First-principles data

pseudomorphic Co on the bare Ti-face of TiN(111)
functional: rev-vdW-DF2
remark: the same calculation in r2SCAN+rVV10 missed its lab check on wetting; the slab's magnetism may be an artefact
energy per atom to add monolayer 1 from the unstrained bulk metal (negative if it wets): 0.15 eV
energy per atom to add monolayer 2 from the unstrained bulk metal: 0.65 eV
energy per atom to add monolayer 3 from the unstrained bulk metal: 0.53 eV
change in surface energy from the first monolayer, against the bulk metal: 0.32 J/m²
binding energy per atom of the first monolayer against free atoms (positive if bound): 5.02 eV

pseudomorphic Nb overlayer on W(100)
functional: RPBE
remark: the same calculation in r2SCAN+rVV10 missed its lab check on wetting
energy per atom to add monolayer 1 from the unstrained bulk metal (negative if it wets): -0.85 eV
energy per atom to add monolayer 2 from the unstrained bulk metal: -0.05 eV
energy per atom to add monolayer 3 from the unstrained bulk metal: -0.09 eV
change in surface energy from the first monolayer, against the bulk metal: -1.34 J/m²
binding energy per atom of the first monolayer against free atoms (positive if bound): 7.24 eV
energy per atom to bury the first monolayer under the substrate's top layer: 0.88 eV

pseudomorphic Ru overlayer on Pd(111)
functional: r2SCAN+rVV10
remark: this method missed its lab check on wetting; the slab's magnetism may be an artefact
energy per atom to add monolayer 1 from the unstrained bulk metal (negative if it wets): 0.95 eV
change in surface energy from the first monolayer, against the bulk metal: 2.31 J/m²
binding energy per atom of the first monolayer against free atoms (positive if bound): 5.72 eV
energy per atom to bury the first monolayer under the substrate's top layer: -0.52 eV

pseudomorphic Al on Pt(111)
functional: PBEsol
remark: the same calculation in r2SCAN+rVV10 missed its lab check on wetting
energy per atom to add monolayer 1 from the unstrained bulk metal (negative if it wets): -1.12 eV
energy per atom to add monolayer 2 from the unstrained bulk metal: -0.17 eV
energy per atom to add monolayer 3 from the unstrained bulk metal: 0.06 eV
change in surface energy from the first monolayer, against the bulk metal: -2.69 J/m²
binding energy per atom of the first monolayer against free atoms (positive if bound): 4.93 eV
energy per atom to bury the first monolayer under the substrate's top layer: -1.07 eV

pseudomorphic Ti overlayer on Hf(0001)
functional: PBEsol
remark: the same calculation in r2SCAN+rVV10 missed its lab check on wetting
energy per atom to add monolayer 1 from the unstrained bulk metal (negative if it wets): 0.20 eV
energy per atom to add monolayer 2 from the unstrained bulk metal: 0.10 eV
energy per atom to add monolayer 3 from the unstrained bulk metal: 0.15 eV
change in surface energy from the first monolayer, against the bulk metal: 0.38 J/m²
binding energy per atom of the first monolayer against free atoms (positive if bound): 5.62 eV
energy per atom to bury the first monolayer under the substrate's top layer: -0.10 eV

pseudomorphic Re on Cu(100)
functional: RPBE
remark: the same calculation in r2SCAN+rVV10 missed its lab check on wetting; a stack has a lower form in a 2×2 cell
energy per atom to add monolayer 1 from the unstrained bulk metal (negative if it wets): 1.27 eV
energy per atom to add monolayer 2 from the unstrained bulk metal: 0.66 eV
energy per atom to add monolayer 3 from the unstrained bulk metal: 0.10 eV
change in surface energy from the first monolayer, against the bulk metal: 3.01 J/m²
binding energy per atom of the first monolayer against free atoms (positive if bound): 5.78 eV
energy per atom to bury the first monolayer under the substrate's top layer: -0.45 eV

coherent V/TiN(100) film-substrate system, with V strained to the bare substrate
functional: r2SCAN+rVV10
remark: this method missed its lab check on wetting
energy per atom to add monolayer 1 from the unstrained bulk metal (negative if it wets): 0.87 eV
energy per atom to add monolayer 2 from the unstrained bulk metal: -0.28 eV
energy per atom to add monolayer 3 from the unstrained bulk metal: -0.22 eV
change in surface energy from the first monolayer, against the bulk metal: 1.56 J/m²
binding energy per atom of the first monolayer against free atoms (positive if bound): 4.04 eV

pseudomorphic Au on single-layer WSe2
functional: rev-vdW-DF2
remark: the same calculation in r2SCAN+rVV10 missed its lab check on wetting
energy per atom to add monolayer 1 from the unstrained bulk metal (negative if it wets): 1.26 eV
energy per atom to add monolayer 2 from the unstrained bulk metal: 0.18 eV
energy per atom to add monolayer 3 from the unstrained bulk metal: -0.02 eV
change in surface energy from the first monolayer, against the bulk metal: 2.14 J/m²
binding energy per atom of the first monolayer against free atoms (positive if bound): 2.11 eV

pseudomorphic Pd on the bare W-face of WC(0001)
functional: r2SCAN+rVV10
remark: this method missed its lab check on wetting; this method wrongly makes the bulk metal magnetic
energy per atom to add monolayer 1 from the unstrained bulk metal (negative if it wets): -0.86 eV
energy per atom to add monolayer 2 from the unstrained bulk metal: -0.08 eV
energy per atom to add monolayer 3 from the unstrained bulk metal: 0.22 eV
change in surface energy from the first monolayer, against the bulk metal: -1.89 J/m²

pseudomorphic Mg on single-layer WSe2
functional: rev-vdW-DF2
remark: the same calculation in r2SCAN+rVV10 missed its lab check on wetting
energy per atom to add monolayer 1 from the unstrained bulk metal (negative if it wets): 0.39 eV
energy per atom to add monolayer 2 from the unstrained bulk metal: 0.08 eV
energy per atom to add monolayer 3 from the unstrained bulk metal: 0.03 eV
change in surface energy from the first monolayer, against the bulk metal: 0.66 J/m²
binding energy per atom of the first monolayer against free atoms (positive if bound): 0.98 eV

pseudomorphic Al overlayer on Zn(0001)
functional: PBEsol
remark: the same calculation in r2SCAN+rVV10 missed its lab check on wetting
energy per atom to add monolayer 1 from the unstrained bulk metal (negative if it wets): 0.31 eV
energy per atom to add monolayer 2 from the unstrained bulk metal: 0.18 eV
energy per atom to add monolayer 3 from the unstrained bulk metal: 0.16 eV
change in surface energy from the first monolayer, against the bulk metal: 0.86 J/m²
binding energy per atom of the first monolayer against free atoms (positive if bound): 3.50 eV
energy per atom to bury the first monolayer under the substrate's top layer: -0.07 eV

pseudomorphic Rh overlayer on Pt(100)
functional: PBEsol
remark: the same calculation in r2SCAN+rVV10 missed its lab check on wetting
energy per atom to add monolayer 1 from the unstrained bulk metal (negative if it wets): 0.32 eV
energy per atom to add monolayer 2 from the unstrained bulk metal: -0.03 eV
energy per atom to add monolayer 3 from the unstrained bulk metal: 0.04 eV
change in surface energy from the first monolayer, against the bulk metal: 0.67 J/m²
binding energy per atom of the first monolayer against free atoms (positive if bound): 6.35 eV
energy per atom to bury the first monolayer under the substrate's top layer: -0.42 eV

pseudomorphic Re overlayer on Ir(100)
functional: RPBE
remark: the same calculation in r2SCAN+rVV10 missed its lab check on wetting
energy per atom to add monolayer 1 from the unstrained bulk metal (negative if it wets): 0.40 eV
energy per atom to add monolayer 2 from the unstrained bulk metal: -0.03 eV
energy per atom to add monolayer 3 from the unstrained bulk metal: -0.03 eV
change in surface energy from the first monolayer, against the bulk metal: 0.84 J/m²
binding energy per atom of the first monolayer against free atoms (positive if bound): 6.65 eV
energy per atom to bury the first monolayer under the substrate's top layer: -1.02 eV

coherent Ag/TiC(100) film-substrate system, with Ag strained to the bare substrate
functional: PBEsol
remark: the same calculation in r2SCAN+rVV10 missed its lab check on wetting
energy per atom to add monolayer 1 from the unstrained bulk metal (negative if it wets): 0.50 eV
energy per atom to add monolayer 2 from the unstrained bulk metal: -0.42 eV
energy per atom to add monolayer 3 from the unstrained bulk metal: 0.11 eV
change in surface energy from the first monolayer, against the bulk metal: 0.87 J/m²
binding energy per atom of the first monolayer against free atoms (positive if bound): 2.58 eV

pseudomorphic Os on Ru(0001)
functional: RPBE
remark: the same calculation in r2SCAN+rVV10 missed its lab check on wetting
energy per atom to add monolayer 1 from the unstrained bulk metal (negative if it wets): 0.13 eV
energy per atom to add monolayer 2 from the unstrained bulk metal: -0.01 eV
energy per atom to add monolayer 3 from the unstrained bulk metal: 0.02 eV
change in surface energy from the first monolayer, against the bulk metal: 0.32 J/m²
binding energy per atom of the first monolayer against free atoms (positive if bound): 7.46 eV
energy per atom to bury the first monolayer under the substrate's top layer: -0.16 eV

coherent Cu/ZrN(100) film-substrate system, with Cu strained to the bare substrate
functional: RPBE
remark: the same calculation in r2SCAN+rVV10 missed its lab check on wetting
energy per atom to add monolayer 1 from the unstrained bulk metal (negative if it wets): 0.98 eV
energy per atom to add monolayer 2 from the unstrained bulk metal: -0.40 eV
energy per atom to add monolayer 3 from the unstrained bulk metal: 0.19 eV
change in surface energy from the first monolayer, against the bulk metal: 1.50 J/m²
binding energy per atom of the first monolayer against free atoms (positive if bound): 2.06 eV

coherent Ru/ZrN(100) film-substrate system, with Ru strained to the bare substrate
functional: r2SCAN+rVV10
remark: this method missed its lab check on wetting
energy per atom to add monolayer 1 from the unstrained bulk metal (negative if it wets): 1.60 eV
change in surface energy from the first monolayer, against the bulk metal: 2.45 J/m²
binding energy per atom of the first monolayer against free atoms (positive if bound): 5.07 eV

pseudomorphic Hf overlayer on Mg(0001)
functional: PBEsol
remark: the same calculation in r2SCAN+rVV10 missed its lab check on wetting
energy per atom to add monolayer 1 from the unstrained bulk metal (negative if it wets): 1.02 eV
energy per atom to add monolayer 2 from the unstrained bulk metal: -0.30 eV
energy per atom to add monolayer 3 from the unstrained bulk metal: 0.08 eV
change in surface energy from the first monolayer, against the bulk metal: 1.87 J/m²
binding energy per atom of the first monolayer against free atoms (positive if bound): 6.04 eV
energy per atom to bury the first monolayer under the substrate's top layer: -0.54 eV

pseudomorphic Rh overlayer on Ni(100)
functional: rev-vdW-DF2
remark: the same calculation in r2SCAN+rVV10 missed its lab check on wetting
energy per atom to add monolayer 1 from the unstrained bulk metal (negative if it wets): 0.26 eV
energy per atom to add monolayer 2 from the unstrained bulk metal: 0.42 eV
energy per atom to add monolayer 3 from the unstrained bulk metal: 0.30 eV
change in surface energy from the first monolayer, against the bulk metal: 0.69 J/m²
binding energy per atom of the first monolayer against free atoms (positive if bound): 5.85 eV

pseudomorphic Ru overlayer on Ta(100)
functional: PBEsol
remark: the same calculation in r2SCAN+rVV10 missed its lab check on wetting
energy per atom to add monolayer 1 from the unstrained bulk metal (negative if it wets): -0.74 eV
energy per atom to add monolayer 2 from the unstrained bulk metal: 0.94 eV
energy per atom to add monolayer 3 from the unstrained bulk metal: 0.67 eV
change in surface energy from the first monolayer, against the bulk metal: -1.10 J/m²
binding energy per atom of the first monolayer against free atoms (positive if bound): 8.50 eV
energy per atom to bury the first monolayer under the substrate's top layer: 0.41 eV

pseudomorphic V overlayer on Pt(111)
functional: rev-vdW-DF2
remark: the same calculation in r2SCAN+rVV10 missed its lab check on wetting
energy per atom to add monolayer 1 from the unstrained bulk metal (negative if it wets): 0.01 eV
energy per atom to add monolayer 2 from the unstrained bulk metal: -0.20 eV
energy per atom to add monolayer 3 from the unstrained bulk metal: 0.07 eV
change in surface energy from the first monolayer, against the bulk metal: 0.03 J/m²
energy per atom to bury the first monolayer under the substrate's top layer: -1.47 eV

pseudomorphic Mo on bare TaC(100)
functional: PBEsol
remark: the same calculation in r2SCAN+rVV10 missed its lab check on wetting
energy per atom to add monolayer 1 from the unstrained bulk metal (negative if it wets): 1.36 eV
energy per atom to add monolayer 2 from the unstrained bulk metal: -0.44 eV
energy per atom to add monolayer 3 from the unstrained bulk metal: 0.24 eV
change in surface energy from the first monolayer, against the bulk metal: 2.19 J/m²
binding energy per atom of the first monolayer against free atoms (positive if bound): 5.76 eV

pseudomorphic Al on the bare Ti-face of TiN(111)
functional: r2SCAN+rVV10
remark: this method missed its lab check on wetting; the slab's magnetism may be an artefact
energy per atom to add monolayer 1 from the unstrained bulk metal (negative if it wets): -0.93 eV
energy per atom to add monolayer 2 from the unstrained bulk metal: -0.04 eV
energy per atom to add monolayer 3 from the unstrained bulk metal: 0.04 eV
change in surface energy from the first monolayer, against the bulk metal: -1.92 J/m²
binding energy per atom of the first monolayer against free atoms (positive if bound): 4.67 eV

pseudomorphic Au overlayer on Rh(111)
functional: RPBE
remark: the same calculation in r2SCAN+rVV10 missed its lab check on wetting
energy per atom to add monolayer 1 from the unstrained bulk metal (negative if it wets): -0.27 eV
energy per atom to add monolayer 2 from the unstrained bulk metal: 0.07 eV
change in surface energy from the first monolayer, against the bulk metal: -0.67 J/m²
binding energy per atom of the first monolayer against free atoms (positive if bound): 2.73 eV
energy per atom to bury the first monolayer under the substrate's top layer: 0.83 eV

pseudomorphic Nb overlayer on Ag(110)
functional: RPBE
remark: the same calculation in r2SCAN+rVV10 missed its lab check on wetting
energy per atom to add monolayer 1 from the unstrained bulk metal (negative if it wets): 2.22 eV
energy per atom to add monolayer 2 from the unstrained bulk metal: -0.21 eV
energy per atom to add monolayer 3 from the unstrained bulk metal: -0.11 eV
change in surface energy from the first monolayer, against the bulk metal: 2.84 J/m²
binding energy per atom of the first monolayer against free atoms (positive if bound): 4.16 eV
energy per atom to bury the first monolayer under the substrate's top layer: -0.86 eV

pseudomorphic Al overlayer on Rh(111)
functional: RPBE
remark: the same calculation in r2SCAN+rVV10 missed its lab check on wetting
energy per atom to add monolayer 1 from the unstrained bulk metal (negative if it wets): -0.91 eV
energy per atom to add monolayer 2 from the unstrained bulk metal: -0.16 eV
energy per atom to add monolayer 3 from the unstrained bulk metal: 0.12 eV
change in surface energy from the first monolayer, against the bulk metal: -2.26 J/m²
binding energy per atom of the first monolayer against free atoms (positive if bound): 4.07 eV
energy per atom to bury the first monolayer under the substrate's top layer: -0.80 eV

pseudomorphic Ru on single-layer WS2
functional: r2SCAN+rVV10
remark: this method missed its lab check on wetting
energy per atom to add monolayer 1 from the unstrained bulk metal (negative if it wets): 2.71 eV
energy per atom to add monolayer 2 from the unstrained bulk metal: 0.76 eV
energy per atom to add monolayer 3 from the unstrained bulk metal: 1.00 eV
change in surface energy from the first monolayer, against the bulk metal: 4.99 J/m²
binding energy per atom of the first monolayer against free atoms (positive if bound): 3.96 eV

pseudomorphic Ta on bare TiN(100)
functional: RPBE
remark: the same calculation in r2SCAN+rVV10 missed its lab check on wetting
energy per atom to add monolayer 1 from the unstrained bulk metal (negative if it wets): 1.01 eV
energy per atom to add monolayer 2 from the unstrained bulk metal: 0.06 eV
energy per atom to add monolayer 3 from the unstrained bulk metal: 0.14 eV
change in surface energy from the first monolayer, against the bulk metal: 1.82 J/m²
binding energy per atom of the first monolayer against free atoms (positive if bound): 6.46 eV

pseudomorphic Mo on single-layer MoS2
functional: PBEsol
remark: the same calculation in r2SCAN+rVV10 missed its lab check on wetting
energy per atom to add monolayer 1 from the unstrained bulk metal (negative if it wets): 2.36 eV
energy per atom to add monolayer 2 from the unstrained bulk metal: 0.14 eV
energy per atom to add monolayer 3 from the unstrained bulk metal: 0.42 eV
change in surface energy from the first monolayer, against the bulk metal: 4.42 J/m²
binding energy per atom of the first monolayer against free atoms (positive if bound): 4.76 eV

pseudomorphic Mo overlayer on Au(100)
functional: r2SCAN+rVV10
remark: this method missed its lab check on wetting
energy per atom to add monolayer 1 from the unstrained bulk metal (negative if it wets): 1.86 eV
energy per atom to add monolayer 2 from the unstrained bulk metal: -0.13 eV
energy per atom to add monolayer 3 from the unstrained bulk metal: 0.60 eV
change in surface energy from the first monolayer, against the bulk metal: 3.55 J/m²
binding energy per atom of the first monolayer against free atoms (positive if bound): 4.12 eV
energy per atom to bury the first monolayer under the substrate's top layer: -1.17 eV

pseudomorphic Cu overlayer on Ni(100)
functional: r2SCAN+rVV10
remark: this method missed its lab check on wetting
energy per atom to add monolayer 1 from the unstrained bulk metal (negative if it wets): -0.24 eV
energy per atom to add monolayer 2 from the unstrained bulk metal: 0.01 eV
energy per atom to add monolayer 3 from the unstrained bulk metal: 0.00 eV
change in surface energy from the first monolayer, against the bulk metal: -0.63 J/m²
binding energy per atom of the first monolayer against free atoms (positive if bound): 4.37 eV
energy per atom to bury the first monolayer under the substrate's top layer: 0.39 eV

pseudomorphic Ti overlayer on Re(0001)
functional: r2SCAN+rVV10
remark: this method missed its lab check on wetting
energy per atom to add monolayer 1 from the unstrained bulk metal (negative if it wets): -0.32 eV
energy per atom to add monolayer 2 from the unstrained bulk metal: 0.11 eV
energy per atom to add monolayer 3 from the unstrained bulk metal: 0.14 eV
change in surface energy from the first monolayer, against the bulk metal: -0.78 J/m²
binding energy per atom of the first monolayer against free atoms (positive if bound): 5.19 eV
energy per atom to bury the first monolayer under the substrate's top layer: 0.06 eV